With r2SCAN on r2SCAN+rVV10 geometries, we obtain for a C atom (bonded to 3 H and C) of intact adsorbed EtSH on (001)-oriented monoclinic HfO2 after surface hydroxylation (7.6 × 10¹⁴ OH/cm² in bridging sites) (adsorbate coverage of 0.95 per nm²) an initial-state Bader charge of C (no core hole) of 0.08 e, a Bader charge on C in the core-hole state, including the charge of the hole of -1.07 e and a Bader electron gain ΔN of the adsorbate in response to core ionization (overestimates the transferred charge) of 0.10. With r2SCAN+rVV10, we obtain for Zn_4 adsorbed on TMS-functionalized α-cristobalite SiO2(101) (2.4 O-TMS and 2.4 OH groups per nm²) (best structure from the search, no reaction with the substrate) (remark: this method missed its lab check; an atom lies within the surface; may include a change of the surface itself; includes the cost of raising sunken adatoms to the surface) an adatom detachment energy (one atom, final state an isolated adatom) of 0.58 eV. With r2SCAN+rVV10, we obtain for the band of the antisymmetric deformation of CH3 bonded to two Mo and Pt (mixed with the antisymmetric deformation of CH3 bonded to Pt; the higher in wavenumber of 2 such; one mode per cell) at the reacting site after the step Pt(MeCp)Me3 → Pt(MeCp)Me2* + Me* on clean (110) surface of molybdenum (cell area 1.1 nm²) (remark: other bonds also changed, which the equation doesn't show; the product may have lower forms) a share of the assigned vibration in the band of 65 %. With DD-PBE0 on HSE06 geometries, we obtain for the Sc-F pair (Sc_Si–F_C) in 4H-SiC (4H polytype, charge -1, spin 1/2, on the hexagonal site of Si and the quasi-cubic site of C, about Cs symmetry, nucleus: Si with 3 C at 1.87 to 1.94 Å, 2.84 Å from the atom with the most spin, mean of 2 alike) a spin-up minus spin-down electron count in the atom's Voronoi cell of 0.191 electrons. With hybrid DFT (HSE06), we obtain for O-site Te in monoclinic ZrO2 (charge -1, spin 1/2, on the O site with 3 Zr at a mean 2.09 Å, about C1 symmetry, nucleus: Zr with 7 O at 2.04 to 2.39 Å and 1 Te at 3.41 Å, 4.12 Å from the atom with the most spin) (remark: not checked against measurements) a quadrupolar coupling constant of ⁹¹Zr of 32.0 MHz and an asymmetry parameter of the electric-field-gradient (EFG) tensor of 0.77. Calculations on the Zn-S pair (Zn_Ga–S_O) in monoclinic Ga2O3 (q = +1, sites: O (3 Ga at 1.84–1.94 Å) and Ga (6 O at 1.94–2.07 Å)) with DFT (r2SCAN) yield a q_Bader(Ga) for one atom 2.9 Å from the defect center of 1.79 e, a q_Bader(O) for one atom 2.9 Å from the defect center of -1.16 e, a ⟨q_Bader⟩ over 2 O atoms at 3.1 Å from the defect centre of -1.30 e, a q_Bader(O) for one atom 3.3 Å from the defect center of -1.30 e, a q_Bader(Ga) for one atom 3.6 Å from the defect center of 1.90 e and a q_Bader(O) for one atom 3.9 Å from the defect center of -1.30 e. Calculations on the recoil ejection of F from the surface of H/Si(110) (initially one H atop each surface Si) with 7.2 × 10¹⁴ cm⁻² of the H replaced by F (momentum imparted along the outward normal to F lying 0.03 Å below the uppermost atom and held to the surface by 1 F-Si bond, 1.25 nm² surface cell at 0 K) with PBEsol on r2SCAN geometries (remark: the same calculation in r2SCAN missed its lab check on differences between elements' cohesive energies) yield a ΔE for removal of neutral F to infinity (all atoms frozen) of 6.02 eV.